Simulation summary

Task: estimate the r²SCAN result for orthorhombic BaAgO2 (Cmcm).
Answer: density 6.36 g/cc, energy relative to competing phases 52 meV per atom, cohesion energy 4.22 eV/atom and electronic DOS g(E_F) 0.16 per eV per atom

Q: What does r²SCAN give for NaLaO2 (Pmmn)?
A: The density is 5.01 g/cc, the energy relative to competing phases is 27 meV per atom and the cohesion energy is 5.54 eV/atom.

Q: What does r²SCAN give for tetragonal Ta3Ru5B2 (P4/mbm)?
A: The density is 13.45 g/cc, the cohesion energy is 7.36 eV/atom and the electronic DOS g(E_F) is 0.12 per eV per atom.

In experiments on VBe2 (P63/mmc), the density is 3.834 g/cm³ (X-ray density).
Q: What does r²SCAN give for C14 VBe2 (spin polarization neglected)?
A: The density is 3.97 g/cc, the cohesion energy is 4.33 eV/atom and the electronic DOS g(E_F) is 0.48 per eV per atom.

Task: estimate the GGA-PBE result for LuOsBeSi2 (I-4m2).
Answer: density 9.35 g/cc, cohesion energy 5.57 eV/atom and electronic DOS g(E_F) 0.76 per eV per atom

Task: estimate the r²SCAN result for monoclinic Na6Mn5Te8 (C2).
Answer: density 4.09 g/cc, energy relative to competing phases 31 meV per atom and cohesion energy 3.00 eV/atom

Task: estimate the r²SCAN+U result for Ca5Mn2O7 (Immm).
Answer: density 3.87 g/cc and energy relative to competing phases 17 meV per atom

Task: estimate the r²SCAN result for tetragonal Ca3Mn2P2F4 (I4/mmm).
Answer: density 3.58 g/cc, energy relative to competing phases -41 meV per atom and cohesion energy 4.87 eV/atom